r2SCAN meta-GGA run on B1 N1 in Fmm2, sheet, 2-layer slab finished: valence band maximum below the vacuum level = 6.0 eV
DFT-LDA run on 4H-Ge in P63/mmc, (10-10) surface, 13.9 Å film, hydrogen-capped finished: valence band maximum below the vacuum level = 4.2 eV
DFT (PBE) run on Mg1 O3 Zn2 in Imm2, (010) surface, t_film = 9.8 Å finished: valence band maximum below the vacuum level = 6.1 eV
r2SCAN meta-GGA run on Al2 Li1 Na1 O4 in C2/m, (010) surface, t_film = 7.1 Å finished: valence band maximum below the vacuum level = 5.5 eV
DFT-LDA run on alpha-V2O5, (010) surface, t_film = 11.6 Å finished: valence band maximum below the vacuum level = 6.6 eV
DFT (PBEsol) run on Zn4SSe2Te in P3m1, (11-20) surface, 8.2 Å film finished: valence band maximum below the vacuum level = 5.6 eV
DFT-LDA run on Al1 N1, (001) film, thickness t ≈ 10 Å finished: valence band maximum below the vacuum level = 5.0 eV
DFT (PBE) run on Al1 As3 Ga2 in P3m1, (11-20) surface, t_film = 4.1 Å finished: valence band maximum below the vacuum level = 5.4 eV
DFT (PBEsol) run on Bi4 S1 Se5, Ga dopant on a Bi site (site 2 of 4) in a sheet, 1 out of 8 finished: valence band maximum below the vacuum level = 5.9 eV
r2SCAN meta-GGA run on Pb2 S1 Se1 in R-3m, (11-20) surface, t_film = 4.2 Å finished: valence band maximum below the vacuum level = 5.0 eV
optB88-vdW run on HfZrS4 in C2/m, sheet, 3 layers finished: valence band maximum below the vacuum level = 6.7 eV
PBE+D3(BJ) run on 1T-SnSe2, sheet, 2-layer slab finished: valence band maximum below the vacuum level = 5.9 eV